DFT results

| Crystal | Space group | Case | Functional | Remark | Result |
|---|---|---|---|---|---|
| ordered Hf₀.₅Zr₀.₅O₂ | Pc | Ti–Al complex (Ti_Hf–Al_Hf), polar orthorhombic phase, Hf and Zr in alternate (001) planes, charge 0, spin 1/2, about C1 symmetry, nucleus: Zr with 7 O at 2.05 to 2.34 Å, 3.57 Å from the atom with the most spin | HSE | a lower, rearranged state exists | ⁹¹Zr nuclear quadrupole coupling constant (NQCC) -27.7 MHz; asymmetry parameter η 0.81; ∫(ρ↑ − ρ↓) dV over the atom's Voronoi cell -0.001 electrons; spin-up minus spin-down s occupation in the atom's PAW sphere -0.001 electrons; d-projected spin magnetization within the atom's PAW sphere -0.001 electrons |
| monoclinic zirconium oxide | - | Hf–F complex (Hf_Zr–F_O), charge 0, spin 1/2, on the O site with 3 Zr at a mean 2.09 Å, about C1 symmetry, nucleus: Zr with 7 O at 2.07 to 2.26 Å, 3.39 Å from the atom with the most spin | PBEsol on HSE06 geometries | not checked against measurements | ⁹¹Zr nuclear quadrupole coupling constant (NQCC) -27.3 MHz |
| A-lanthanum(III) oxide | - | Zr–Al complex (Zr_La–Al_La), charge 0, spin 1/2, about Cs symmetry, nucleus: Zr with 5 O at 2.05 to 2.34 Å and 1 Al at 3.12 Å, part of the defect and with the most spin | PBEsol on HSE06 geometries | not checked against measurements; this charge is never the stable one | ⁹¹Zr nuclear quadrupole coupling constant (NQCC) -69.1 MHz |
| monoclinic HfO2 | P21/c | La on Hf's site next to Zr on Hf's site, charge +1, spin 1, about C1 symmetry, nucleus: Zr with 7 O at 2.05 to 2.20 Å, part of the defect, 2.05 Å from the atom with the most spin | DD-PBE0 on HSE06 geometries | - | ⁹¹Zr nuclear quadrupole coupling constant (NQCC) 11.2 MHz; ∫(ρ↑ − ρ↓) dV over the atom's Voronoi cell -0.026 electrons |